| Crystal | Space group | System | Theory | Result |
|---|---|---|---|---|
| TaReSi | P-62m | - | BEEF-vdW | volume 15.0 Å³ per atom |
| AlAu<sub>2</sub>Cd | No. 123 | - | r2SCAN+SOC | electronic DOS in a window of about ±0.2 eV centered on the Fermi energy 0.238 states/eV per atom; mean Fermi velocity ⟨v<sub>F</sub>⟩ 11.68 10⁵ m/s |
| BaNa<sub>4</sub>P<sub>2</sub> | No. 166 | - | WC | electron effective mass m* 0.12 m_e |
| In<sub>2</sub>LaMg<sub>6</sub> | No. 123 | in the unit cell of SrMg<sub>6</sub>In<sub>2</sub> | r²SCAN | electronic DOS in a window of about ±0.2 eV centered on the Fermi energy 0.387 states/eV per atom |
| AlIn<sub>3</sub>Sb<sub>4</sub> | No. 6 | - | HLE17 | calculated VBM–CBM gap 0.00 eV |
| CuNi<sub>2</sub>Ta | No. 139 | - | r²SCAN | resistivity ρ at 300 K 38.8 μΩ·cm |
| BaLi<sub>2</sub>Te<sub>2</sub> | No. 139 | - | DD-r2SCANH | calculated VBM–CBM gap 2.40 eV |
| Cu<sub>2</sub>InSb<sub>2</sub>Sn | No. 160 | - | LDA | calculated VBM–CBM gap 0.00 eV |
| Mg<sub>2</sub>Sr | No. 227 | - | HSE06 | calculated VBM–CBM gap 0.00 eV |
| BeHgS2 | P-4m2 | - | PET-MAD-S 1.6+D3(BJ) (machine-learned potential) | volume 19.2 Å³ per atom |
| AgAuHf<sub>8</sub>Rh<sub>2</sub> | No. 139 | -3% (110) biaxial strain, out-of-plane dimension fixed | r²SCAN | mean nearest-neighbor separation 2.841 angstrom; minimum first-shell coordination distance d<sub>min</sub> of Ag 2.911 angstrom; distance from Ag to its farthest first-shell neighbor 3.234 angstrom |
| SrH<sub>2</sub> (strontium hydride) | No. 62 | in the unit cell of CaH<sub>2</sub> | DD-PBE0 | calculated min. direct gap 5.529 eV |